First-principles data

With DFT (r2SCAN), we obtain for rhombohedral Zr4Co2NiZn (space group R-3m) a formation energy of -0.20 eV/atom. Calculations on triclinic C7H7ClO4 (space group P-1) (+3% equibiaxial strain in (010)) with r2SCAN+D3(BJ) (remark: doubtful) yield a mean electron effective mass of 6.42 m_e. Calculations on monoclinic HfZrTa4Mo2C6 (space group Pm) with r2SCAN+SOC yield a density of states within about 0.4 eV of the Fermi level of 0.259 states/eV per atom. Calculations on Mg3Hg2S3Te2 (space group I-4m2) with MS2 (remark: doubtful: it includes the strain energy of another functional's geometry) yield a formation energy of -0.82 eV/atom. Calculations on a sheet of Cd2SeTe with DFT (LDA) yield a density of states within about 0.2 eV of the Fermi level of 0.208 states/eV per atom. Calculations on PdNb2Se6 (space group C2/m) (-1.5% biaxial strain in the (100) plane) with r2SCAN+D3(BJ) yield a volume of 21.5 Å³/atom. Calculations on hexagonal YGe (space group P6_3/mmc) (atoms initially in the NiAs-type arrangement) with DFT (r2SCAN) yield a density of states within about 0.2 eV of the Fermi level of 0.801 states/eV per atom, a mean Fermi velocity of 4.389 10⁵ m/s and an energy relative to the Cmcm structure of 334.1 meV/atom. Calculations on tetragonal Fe4PtPd3 (space group P4/mmm) with DFT (r2SCAN) yield a density of states within about 0.2 eV of the Fermi level of 0.614 states/eV per atom, a spin polarisation near the Fermi level of -58.74 % and a largest spin moment on one atom of 3.273 μB. Calculations on a two-dimensional (2D) nanosheet of CuCl2 (+2.4% in-plane uniaxial strain perpendicular to the shortest lattice vector, other dimensions fixed) with DFT (PBEsol) yield a largest spin moment on one atom of 0.464 μB, an energy relative to the unstrained cell of 0.333 meV/atom and a uniaxial stress, positive in tension of 0.222 N/m. With DFT (r2SCAN), we obtain for CoNi2Pd2Cu3 (space group P4mm) a computed band gap of 0.00 eV. With MS-B86bl, we obtain for Ti3Si (space group Pm-3n) (on the lattice of V3Si) a computed band gap of 0.00 eV. With DFT (r2SCAN), we obtain for tetragonal Co4Zn3Sn (space group I4/mmm) (lattice fixed to that of Rh4Zn3Sn) a computed band gap of 0.00 eV. Calculations on tetragonal Sc5Ag4Zn (space group P4/mmm) with DFT (PBEsol) (remark: without LO-TO splitting) yield a highest zone-center phonon frequency of 222 cm-1. Calculations on rhombohedral GeSi4C2 (space group R3m) (+1.5% equibiaxial strain in (0001)) with GFN1-xTB (tight binding) yield a density of states within about 0.4 eV of the Fermi level of 0.151 states/eV per atom. Calculations on orthorhombic Sr2Bi2S7 (space group Imma) with hybrid DFT (HSE06) (remark: doubtful) yield a density of states within about 0.4 eV of the Fermi level of 0.201 states/eV per atom. Calculations on tetragonal MgPdAu6 (space group I4/mmm) (under biaxial strain of -2.4% in the (001) plane, other dimensions fixed) with EAM (force field) yield an energy relative to the unstrained cell of 20.30 meV/atom and a mean in-plane stress, positive in tension of -8.572 GPa.